Simulation summary

Crystal  Space group  Functional  Result
CePdSn  Pnma  r²SCAN  average partial charge on cerium by Bader partitioning 1.47 e; average partial charge on palladium by Bader partitioning -1.08 e; average partial charge on tin by Bader partitioning -0.39 e
Ba11GaSb9  Iba2, No. 45  r2SCAN+rVV10  average partial charge on barium by Bader partitioning 1.26 e; average partial charge on gallium by Bader partitioning 0.09 e; average partial charge on antimony by Bader partitioning -1.55 e